Calculated properties

molybdenum (space group Im-3m, cubic), compressive loading in the [111] direction, uniaxial stress state by DFT (r2SCAN) → elastic modulus E in the small-strain limit 268 GPa